{"formula": "tantalum phosphide (TaP)", "sg": "#109", "case": "Sc on the Ta site (ScTa), 1 in 18", "xc": "r2SCAN+SOC", "theoretical gap between filled and empty levels [eV]": 0.000}
{"formula": "Hg5MgSeTe5", "sg": "#8", "xc": "MS1", "theoretical gap between filled and empty levels [eV]": 0.000}
{"formula": "Ba2BiNSr", "sg": "#123", "xc": "HSEsol", "theoretical gap between filled and empty levels [eV]": 0.217}
{"formula": "cubic perovskite potassium tantalate", "case": "P on the O site (PO), 1 in 24", "xc": "HISS", "theoretical gap between filled and empty levels [eV]": 1.526, "net spin moment of the cell [μB]": 1, "largest spin moment on one atom [μB]": 0.507}